First-principles data

formula	space group	system	functional	remark	result
monoclinic Ba1 Cd1 Cs2 Hg1 S4	Cm, monoclinic	-	PET-OMAD-S (machine-learned potential)	-	transverse speed of sound in a polycrystal 1.541 km/s; elastic Debye temperature 162.3 K
rhombohedral Nb1 Te8 V3	R-3m, rhombohedral	2D slab, 1 layer	r²SCAN+rVV10	doubtful: the cells may differ in a second way, such as a distortion that only some of them made, so their differences needn't come from the stated change	work function 4.9 eV
Ag3 Mg1	-	(0001) thin film, about 7 Å thick, with Cd for the outermost Ag	DFT-r2SCAN	doubtful	work function 4.1 eV
triclinic scandium sesquitelluride (Sc₂Te₃)	P-1, triclinic	hafnium substituting for scandium (site 2 of 5), 1 in 16	r²SCAN+SOC	doubtful: it includes the strain energy of another functional's geometry	substitution energy 1.4 eV
orthorhombic In2 S1 Te2	Fdd2, orthorhombic	neutral tellurium vacancy, 30-atom cell, from the pure elements	DFT-HSE06	-	defect formation energy 1.5 eV
tetragonal S1 Si1 Y2	I4₁/amd, tetragonal	-	HISS	-	volume 23 Å³/atom
monoclinic Al9 Ca2 La1	C2/m, monoclinic	-	DFT-r2SCAN	-	density of states within about 0.4 eV of the Fermi level 0.417 states/eV per atom
orthorhombic Al4 Ba7 Ge9	Fmm2, orthorhombic	cadmium substituting for aluminum (4-fold site), 1 in 8	DFT-PBEsol	-	density of states within about 0.4 eV of the Fermi level 0.355 states/eV per atom